{"compound": "Sc3N2", "space_group": "P-3m1", "method": "PBEsol", "bulk resistivity at room temperature [μΩ·cm]": 16.2}
{"compound": "Mg2Ni9Ga8", "space_group": "P6/mmm", "method": "r²SCAN", "bulk resistivity at room temperature [μΩ·cm]": 8.8}
{"compound": "MgZn2-type DyRe2", "method": "r²SCAN", "bulk resistivity at room temperature [μΩ·cm]": 53.1}
{"compound": "LuHf3Be4Ge4", "space_group": "P-6m2", "method": "r²SCAN", "bulk resistivity at room temperature [μΩ·cm]": 15.9}
{"compound": "RbAg2Au3", "space_group": "Cmmm", "method": "r²SCAN", "bulk resistivity at room temperature [μΩ·cm]": 11.8}
{"compound": "V2MoN3", "space_group": "P-62m", "method": "r²SCAN", "bulk resistivity at room temperature [μΩ·cm]": 12.5}
{"compound": "Dy6TmS8", "space_group": "Fm-3m", "method": "r²SCAN", "bulk resistivity at room temperature [μΩ·cm]": 29.2}
{"compound": "ScWC2", "space_group": "R-3m", "method": "r²SCAN", "bulk resistivity at room temperature [μΩ·cm]": 70.9}
{"compound": "hexagonal VB2", "method": "r²SCAN", "bulk resistivity at room temperature [μΩ·cm]": 8.0, "lab value": "resistivity 13 μΩ cm"}
{"compound": "YB2C2", "space_group": "P4/mbm", "method": "r²SCAN", "bulk resistivity at room temperature [μΩ·cm]": 16.9}
{"compound": "TbVB4", "space_group": "Pbam", "method": "PBEsol", "bulk resistivity at room temperature [μΩ·cm]": 42.3}
{"compound": "ErHgSn", "space_group": "P63/mmc", "method": "r²SCAN", "bulk resistivity at room temperature [μΩ·cm]": 63.3}
{"compound": "YCuSi2", "space_group": "Cmcm", "method": "r²SCAN", "bulk resistivity at room temperature [μΩ·cm]": 19.9}
{"compound": "Hf3Be2C4", "space_group": "R-3m", "method": "r²SCAN", "bulk resistivity at room temperature [μΩ·cm]": 15.0}
{"compound": "Cu6Zn2Al", "space_group": "Immm", "method": "PBEsol", "bulk resistivity at room temperature [μΩ·cm]": 3.8}
{"compound": "V2Au3N", "space_group": "P-3m1", "method": "PBEsol", "bulk resistivity at room temperature [μΩ·cm]": 13.2}
{"compound": "Ta4CoSi", "space_group": "Cmmm", "method": "r²SCAN", "bulk resistivity at room temperature [μΩ·cm]": 140.2}
{"compound": "ScMg4Hf3Ir8", "space_group": "Pm-3m", "method": "r²SCAN", "bulk resistivity at room temperature [μΩ·cm]": 5.5}
{"compound": "PtTe", "space_group": "R-3m", "method": "PBEsol", "bulk resistivity at room temperature [μΩ·cm]": 12.3}
{"compound": "Na2TaWO6", "space_group": "R-3", "method": "r²SCAN", "bulk resistivity at room temperature [μΩ·cm]": 12.9}
{"compound": "RuOs3Si4", "space_group": "Im-3m", "method": "r²SCAN", "bulk resistivity at room temperature [μΩ·cm]": 4.6}
{"compound": "LaNiGa2", "space_group": "Cmcm", "method": "r²SCAN", "bulk resistivity at room temperature [μΩ·cm]": 66.1}
{"compound": "ScNbB4", "space_group": "P6/mmm", "method": "r²SCAN", "bulk resistivity at room temperature [μΩ·cm]": 8.2}
{"compound": "AlB2-type NbB2", "method": "PBEsol", "bulk resistivity at room temperature [μΩ·cm]": 8.6, "lab value": "resistivity 12 μΩ cm (C32, hexagonal)"}
{"compound": "LiTi6C5O2", "space_group": "R-3m", "method": "PBEsol", "bulk resistivity at room temperature [μΩ·cm]": 27.6}
{"compound": "NbMoSi4", "space_group": "P4/mmm", "method": "r²SCAN", "bulk resistivity at room temperature [μΩ·cm]": 18.2}
{"compound": "HfTe", "space_group": "P4/nmm", "method": "r²SCAN", "bulk resistivity at room temperature [μΩ·cm]": 86.0}
{"compound": "Zr4Si7", "space_group": "P-4m2", "method": "r²SCAN", "bulk resistivity at room temperature [μΩ·cm]": 34.1}
{"compound": "Sc3GeSe2", "space_group": "Immm", "method": "r²SCAN", "bulk resistivity at room temperature [μΩ·cm]": 19.7}
{"compound": "SmMg3Bi", "space_group": "P4/nmm", "method": "r²SCAN", "bulk resistivity at room temperature [μΩ·cm]": 28.8}
{"compound": "PtSi2", "space_group": "Fm-3m", "method": "r²SCAN", "bulk resistivity at room temperature [μΩ·cm]": 21.2}
{"compound": "HfZrO", "space_group": "P31m", "method": "r²SCAN", "bulk resistivity at room temperature [μΩ·cm]": 40.9}